First-principles data

Q: What does PBE+rVV10L give for tetragonal magnesium tin oxide (MgSnO2) in P4mm (at the lattice parameters of CdSnO2)?
A: The harmonic mean of the directional hole effective masses is 1.149 mₑ.

Task: estimate the PET-OMat-S (machine-learned potential) result for monoclinic ordered CuGaS0.5Se1.5 in C2.
Answer: mean atomic volume 21.7 Å³ per atom

Task: estimate the r²SCAN result for monoclinic titanium platinum silicide (Ti3PtSi4) in Pm (remark: doubtful: it includes the strain energy of another functional's geometry).
Answer: formation enthalpy -0.59 eV/atom

Task: estimate the GFN1-xTB (tight binding) result for cubic ordered Si0.375Ge0.625 in P-43m.
Answer: mean atomic volume 23.4 Å³ per atom

Task: estimate the r²SCAN result for monoclinic manganese cobalt oxide (Mn4Co3O8) in C2/m.
Answer: largest local magnetic moment (spin contribution) 4.450 μ_B

Q: What does r²SCAN give for a two-dimensional (2D) nanosheet of ordered SnS1.5Se0.5 (remark: doubtful)?
A: The CBM depth below vacuum is 5.14 eV.

Task: estimate the GGA-PBEsol result for L10 NiPt in P4/mmm (remark: doubtful).
Answer: B_0 249 GPa

Task: estimate the HSE06@PBE result for hexagonal ordered In0.5Ga0.5S in P-6m2 (-1.2% axial strain in the [0001] direction).
Answer: computed min. direct gap 1.690 eV

Q: What does MACE-MPA-0+D3(BJ) (machine-learned potential) give for trigonal ordered Hf0.8Zr0.2Se2 in P-3m1?
A: The B_0 is 31 GPa.

Task: estimate the GGA-PBE result for monoclinic ordered SnGeSe1.5Te1.5 in Cm (at the lattice parameters of Pb2Ge2Se3Te3).
Answer: density of electronic states g(E) within roughly 0.2 eV on either side of the Fermi level 0.476 states/eV per atom

Q: What does GGA-PBE give for monoclinic SnHfSiO6 in P2 (+2% biaxial strain in (001), no Poisson relaxation)?
A: The computed min. direct gap is 3.160 eV.

Q: What does PW91 give for a two-dimensional (2D) nanosheet of gallium(III) phosphide (GaP)?
A: The CBM depth below vacuum is 4.39 eV.